Calculated properties

r2SCAN meta-GGA predicts that a vacancy on the hafnium sublattice in baddeleyite-type HfO2 (total spin moment of 0 μB in the -2 charge state and 1 μB in the -3 charge state, with a metastable structure in the -2 charge state) (remark: one charge is never the lowest (negative U); one vibration describes it poorly; such values missed their lab check) has an effective phonon energy (charge -2, along the -2/-3 configuration coordinate) of 38 meV, a Huang Rhys factor (charge -3, from the geometry of charge -2) of 160 and an effective phonon energy (charge -3, along the -2/-3 configuration coordinate) of 26 meV.
DLPNO-CCSD(T)/CBS//B3LYP-D4 plus ωB97M-V/SMD solvation with no outer waters predicts that the half-reaction [Sb(OH)6]⁻(aq) + 2 H⁺(aq) + 2 e⁻ → [Sb(OH)4]⁻(aq) + 2 H2O (remark: the same calculation in ωB97M-V/SMD missed its lab check; the method's mean absolute error on like measurements is 0.29 V) has a standard reduction potential vs SHE of 0.32 V.
DD-PBE0 on HSE06 geometries gives Zr on Si's site next to a vacancy of O in α-quartz SiO2 [P3221] (charge +1, spin 1/2, about C1 symmetry, nucleus: Zr with 3 O at 1.89 Å, part of the defect, 3.03 Å from the atom with the most spin) (remark: this charge is never the stable one) a quadrupole coupling eQVzz/h of ⁹¹Zr of -36.8 MHz and a net spin on the atom (in its Voronoi cell) of 0.280 electrons.
DD-RSH-CAM gives carbon incorporated on the nitrogen sublattice in sinoite (Si2ON2) (remark: the host's gap may be too wide; this method missed its lab check) a transition level above valence band (0/-1) of 3.81 eV and a transition level below conduction band (0/-1) of 4.29 eV.
r2SCAN meta-GGA gives an O atom (bonded to 2 In, 1 Ga and 1 Zn; 2.85 Å from the defect) at an O vacancy holding one H (charge -1; as H on metal; the missing O was bonded to 1 In, 1 Ga and 1 Zn; nearest metals Zn at 1.6 Å, Ga at 2.0 Å, In at 2.5 Å, Ga at 3.2 Å and Zn at 3.7 Å) in amorphous InGaZnO4 of low density (4.75 g/cm³) (remark: not checked against measurements; a learned potential made the glass; metals trap two of the electrons, and in HSE06 such forms are almost never as stable as charge +1; without the cell's charged background, about 0.2 eV higher per unit of positive charge; with the core hole its sign may differ) an initial-state O 1s binding-energy shift (relative to its element's mean in the defect-free film) of 0.78 eV and an initial-state O 1s binding-energy shift (relative to the same atom without the defect) of -0.16 eV.
LAK on r²SCAN geometries predicts that a Zn atom (bonded to 4 O; to 5 O without the defect; 2.43 Å from the defect) at an O vacancy holding one H (charge +1; as H on metal; the missing O was bonded to 3 In and 1 Zn; nearest metals In at 2.1 Å, In at 2.3 Å, Zn at 2.4 Å, In at 2.7 Å and Zn at 3.1 Å) in amorphous In-Ga-Zn oxide (In:Ga:Zn = 4:2:3) (remark: such values missed their lab check; a learned potential made the glass) has a quadrupole coupling C_Q of ⁶⁷Zn of 39.5 MHz.
B2GP-PLYP-D3(BJ)//ωB97X-D3(BJ) predicts that the gas-phase dissociation Si(OtBu)3 → Si(OtBu)2 + OtBu (remark: not checked against measurements) has a bond dissociation energy at 0 K of 3.05 eV.
HSE06 hybrid DFT gives a near-interface C dangling bond backed by three Si, SiO2 on the polar faces of 4H-SiC, model 3 (C-face (000-1) 4H-SiC under study at interface 2 with SiO2, defect depth 1.0 Å in the 4H-SiC) (remark: one site in one model; this method failed its lab check) a vertical level above valence band of 4H-SiC (charge 0 to -1) of 2.50 eV, a relaxation energy after the vertical transition (charge 0 to -1) of 0.61 eV, a vertical level above valence band of 4H-SiC (charge -1 to 0) of 1.26 eV, a relaxation energy after the vertical transition (charge -1 to 0) of 0.62 eV and a mass-weighted displacement ΔQ between the charge states (0/-1) of 1.4 amu^½ Å.
DFT-LDA predicts that rs-MgO ((111) film clamped to the lattice of TiN, space group R-3m, pseudocubic axes a ≤ b ≤ c, single domain at 0 K and fixed strain) (remark: not checked against measurements; functionals give different space groups; r2SCAN+rVV10 misses the rise in permittivity seen in real (Be,Mg)O films) has a permittivity between fields of ±1 MV/cm (normal to the film) of 9.50, a polarization induced by 1 MV/cm (normal to the film) of 0.75 μC/cm² and an energy density stored at 1 MV/cm (normal to the film) of 0.37 J/cm³.
LDA on r²SCAN+rVV10 geometries predicts that a shorted capacitor of wurtzite Al0.67Sc0.33N (0001) on Pt(111) and under Ti-ended TiN(111) (8 cation planes thick, ordered alloy with zigzag chains of the rarer cation, fcc Pt and rock-salt TiN strained to fit the film, abrupt single-domain model, polarized toward the top interface) (remark: the same calculation in HSE06 missed its lab check; the top electrode is strained by up to 5.6%) has an electron barrier (interface that the polarization points away from) of 1.53 eV, an electron barrier (interface that the polarization points toward) of 1.37 eV, a hole barrier (interface that the polarization points away from) of 1.23 eV and a hole barrier (interface that the polarization points toward) of 1.39 eV.
LAK on r²SCAN geometries gives an O atom (neighbours Ga at 1.84 Å (which has 3 O), Zn at 1.92 Å (4 O), Ga at 2.18 Å (5 O); 2.02 Å from the defect) at an O vacancy holding one H (charge 0; as H on metal; the missing O was bonded to 2 Ga and 1 Zn; nearest metals Zn at 1.8 Å, Ga at 1.8 Å, Ga at 2.4 Å, Ga at 3.0 Å and Ga at 3.3 Å) in amorphous Ga-Zn oxide (Ga:Zn = 2:1) (remark: a learned potential made the glass; this form is never the stable one in HSE06) a net s spin on the atom (in its PAW sphere) of 0.009 electrons and a net p spin on the atom (in its PAW sphere) of 0.119 electrons.
LDA on r²SCAN+rVV10 geometries predicts that Be_Ga substitutional defect at the 180° DW on (10-10) in wz-GaN (inversion domain boundary of zigzag IDB* type, charge state -1, wall area per defect 99 Å²) (remark: not checked against measurements; uncorrected for its images' field, which can attract the wall) has a binding energy to the wall (positive if they attract) of 0.138 eV and a size of its energy difference between the two domains of 0.000 eV.
LDA on PBEsol geometries predicts that Mo80C20 as a non-crystalline solid (quenched from the melt) (remark: a learned potential made the glass) has a density of states at the Fermi level of 0.69 states/(eV atom).
ωB97M-V//ωB97X-D3(BJ) predicts that the gas-phase dissociative ionization e⁻ + CF3CHFCF3 → i-C3F7⁺ + H + 2 e⁻ (parent molecule: 1,1,1,2,3,3,3-heptafluoropropane) has a thermochemical threshold energy at 0 K of 14.25 eV.
HSE06 (partly with r²SCAN force constants) + T-matrix and Boltzmann transport predicts that tungsten incorporated on the boron sublattice in cubic BP (q = +1, S = 2/2, without phonon–carrier scattering, n_def = 1×10²⁰ cm⁻³) (remark: the same calculation in r2SCAN missed its lab check on dopants that give free carriers; leaves out scattering by the defect's spin or reorientation; from a small supercell, whose images affect the defect strongly) has a lattice thermal conductivity at 200 K of 148 W/(m K), a lattice thermal conductivity at 400 K of 95.4 W/(m K) and a lattice thermal conductivity at 600 K of 75.5 W/(m K).
r²SCAN+rVV10 predicts that polar orthorhombic (Pca21) HfO2 with Sm on 18.8% of the cation sites and compensating vacancies on 4.69% of the O sites (fully relaxed Hf26Sm6O61 supercell, one special quasi-random structure) (remark: not checked against measurements; the polar phase is strongly distorted) has a lattice constant a of 5.238 Å, a lattice constant b of 5.122 Å and a lattice constant c of 5.142 Å.
r²SCAN+rVV10 predicts that wurtzite AlN with Zn on 25% of the cation sites and Sn on 25% of the cation sites (stress-free, one quasi-random Al24Zn12Sn12N48 cell) has a mean Bader charge of Al of 2.49 e, a mean Bader charge of Zn of 1.11 e, a mean Bader charge of Sn of 2.02 e and a mean Bader charge of N of -2.03 e.
ωB97M-V//ωB97X-D3(BJ) gives the gas-phase ion-pair formation e⁻ + RuEt(CO)2 → Ru(CO)2⁻ + C2H5⁺ + e⁻ (remark: not checked against measurements) a thermochemical threshold energy at 0 K of 9.44 eV.
ωB97M-V//PBE0-D3(BJ) predicts that the gas-phase reaction Si(OMe)4 → SiH(OMe)3 + HCHO (remark: not checked against measurements) has a reaction enthalpy at 298 K of 207.7 kJ/mol, a Gibbs energy of reaction at 298 K and 1 bar of 156 kJ/mol, a Gibbs energy of reaction at 500 K and 1 bar of 120 kJ/mol and a Gibbs energy of reaction at 700 K and 1 bar of 84 kJ/mol.
HSE06 ΔSCF gives an O atom (bonded to 3 Hf at 2.06 to 2.25 Å and 1 La at 2.49 Å; 2.5 Å into the amorphous HfO2 from the SiO2/HfO2 interface nearest the channel's lower face) in a stack of La-doped HfO2/SiO2 bilayer on the Si(001) substrate (remark: atoms' shifts narrowly missed their lab check; one small model of the interface; includes this model's interface dipole) a core-level O 1s binding-energy shift (relative to the mean line inside the amorphous SiO2 on the channel's upper face) of -2.00 eV.
ωB97M-V/SMD//B3LYP-D4 predicts that the EDA-assisted Si–Si hydrolysis step in aqueous silicon etching (cluster model Si(OH)3-SiH3) (associative attack at 1 molar etchant, with 3 more water molecules included explicitly) (remark: this method missed its lab check) has a gas-phase electronic part of the Gibbs energy barrier at 25 °C of 68.3 kJ/mol, a continuum solvation part of the Gibbs energy barrier at 25 °C of -16.2 kJ/mol, a zero-point part of the Gibbs energy barrier at 25 °C of -6.1 kJ/mol, a thermal enthalpy part of the Gibbs energy barrier at 25 °C of -4.8 kJ/mol and an entropic (-TΔS) part of the Gibbs energy barrier at 25 °C of 10.0 kJ/mol.
HSE06 on r²SCAN geometries predicts that a Zn atom (bonded to 4 O; 3.72 Å from the defect) at interstitial H (charge -1; as H on metal; nearest metals Ga at 1.6 Å, Zn at 2.1 Å, In at 2.7 Å, Zn at 3.2 Å and Ga at 3.3 Å) in amorphous In-Ga-Zn oxide (In:Ga:Zn = 1:3:6) (remark: such values missed their lab check; a learned potential made the glass; usually not the lowest form at this charge; includes a lasting rearrangement of the glass) has a quadrupole coupling C_Q of ⁶⁷Zn of 43.0 MHz.
r2SCAN meta-GGA predicts that the 70.5° [110] asymmetric tilt grain boundary (0 0 1)/(-2 2 1) in fcc Cu (remark: a lower structure may exist) has a radius of the largest interstitial hole, to the nearest nucleus of 1.90 Å.
r2SCAN meta-GGA predicts that GaP has an on-site force constant of P (in any direction) of 13.1 eV/Å².
harmonic transition-state theory on RPBE//rev-vdW-DF2 predicts that dissociation of adsorbed OH into H* and O* on Ru(10-15) at an O precoverage of 8.9 nm⁻² (slab area 1.35 × 10⁻¹⁴ cm² per cell) (remark: the layer rearranges into a higher form than its reference, and a lower one may exist; the barrier may be too high, as the path starts above the reactants' lowest state; the search may have missed a lower arrangement of the layer) has a log10 of the forward rate constant in s⁻¹ (200 °C) of -0.6, a log10 of the forward rate constant in s⁻¹ (300 °C) of 1.8, a log10 of the forward rate constant in s⁻¹ (400 °C) of 3.4 and a log10 of the backward rate constant in s⁻¹ (300 °C, per site at unit coverages) of 9.4.
r²SCAN+rVV10 gives clean MgO(100) with adsorbed H2O (adsorbed as the whole molecule, 0.71 per square nanometre) a shortest bond from adsorbate O to surface Mg of 2.19 Å, a shortest hydrogen bond (O-H···O, from the adsorbate's H to the acceptor) of 1.76 Å and a largest change in O-H bond length on adsorption of 0.036 Å.
ωB97M-V//r²SCAN+rVV10 gives the reaction Hf* + F* + HCOOH(g) → Hf(HCOO)* + HF(g) at a top Hf atom (originally bonded to 6 F) on (100)-oriented HfF4 surface (periodic surface cell, 1.52 nm² in area) (remark: not checked against measurements) a reaction energy of the ligand's uptake of -0.56 eV.
optB88-vdW//rev-vdW-DF2 predicts that the reaction CCHCHCCHCHC* + O* → CCHCHCCHCC* + OH* on Rh(211) (remark: not checked against measurements) has a reaction energy (each species adsorbed separately) of 0.63 eV.
HSE06 on r²SCAN geometries gives an O atom (bonded to 2 In, 1 Ga and 1 Zn at 1.89 to 2.49 Å) in amorphous In-Ga-Zn-O (In:Ga:Zn = 2:1:1) (non-defective cell, melt-quench realization 7) (remark: such values missed their lab check; a learned potential made the glass) a quadrupole coupling C_Q of ¹⁷O of 5.20 MHz.
ωB97M-V//ωB97X-D3(BJ) predicts that gaseous Ir(OAc) (name: (acetato)iridium) (remark: a ground state's spin is unsure; not a one-electron transition, so may not be a spectrum's first strong band) has a Ir 5d share of the orbital emptied by vertical ionization of 58 %, a O 2p share of the orbital emptied by vertical ionization of 25 %, a Ir 6s share of the orbital emptied by vertical ionization of 12 %, a share of the orbital emptied by vertical ionization that lies outside the free atoms' occupied shells of 4 % and a root-mean-square radius of the orbital emptied by vertical ionization of 1.6 Å.
r²SCAN-D4//ωB97X-D3(BJ) predicts that the product complex of the gas-phase silylation ScCp3 + SiH4 → Sc(SiH3)Cp2 + CpH (spin multiplicity 1) (remark: not checked against measurements) has an enthalpy at 298 K relative to the separated reactants of 52.1 kJ/mol.
r2SCAN meta-GGA gives selenium incorporated on the oxygen sublattice in sapphire (Al2O3) (total magnetization (μB): 0 for q = +2, 1 for q = +1) (remark: one charge is never the lowest (negative U); a lower electronic state was found; one vibration describes it poorly; such values missed their lab check) a Huang Rhys factor (charge +2, from the geometry of charge +1) of 43, an effective phonon energy (charge +2, along the +2/+1 configuration coordinate) of 34 meV, a Huang Rhys factor (charge +1, from the geometry of charge +2) of 89, an effective phonon energy (charge +1, along the +2/+1 configuration coordinate) of 26 meV and an emission width at 0 K (electron capture at charge +2) of 0.68 eV.